Simulation summary

LDA gives Zr4TiIn3(100) surface in I4/mmm, tetragonal (slab thickness = 8.7 Å) a WF of 4.1 eV.

HISS gives Ir3PtAl4(110) surface in P4/mmm, tetragonal (slab thickness = 8.2 Å) a WF of 5.1 eV.

PBEsol predicts that CrAl12(001) surface in Im-3, cubic (slab thickness = 3.7 Å) has a WF of 4.1 eV.

r²SCAN gives Au3Ag2In4(11-20) surface in P3m1, trigonal (slab thickness = 6.7 Å) a WF of 4.3 eV.

PBEsol gives MgGeSb2(11-20) surface in P3m1, trigonal (slab thickness = 6.6 Å) a WF of 4.9 eV.

BEEF-vdW predicts that AuSn4(110) surface in I41/a, tetragonal (slab thickness = 6.6 Å) has a WF of 4.4 eV.

r²SCAN predicts that VCrMnSi(110) surface in F-43m, cubic (slab thickness = 4.0 Å) (remark: doubtful) has a WF of 4.5 eV.

vdW-DF2 gives the (110) surface of HfTiMnRh in P4mm (10.9 Å film) a WF of 4.5 eV.

HSE06 predicts that the (001) surface of Ta5Mo2 in C2/m (21.5 Å film) has a WF of 3.7 eV.

r²SCAN+SOC predicts that Pt2AgZn2(101) surface in P4/mbm, tetragonal (slab thickness = 10.5 Å) has a WF of 4.5 eV.

HISS predicts that HfTi3Cu2(110) surface in P4mm, tetragonal (slab thickness = 4.2 Å) has a WF of 4.3 eV.

r²SCAN predicts that the (110) surface of Nb5Mo3 in P4/mmm (9.1 Å film) has a WF of 4.5 eV.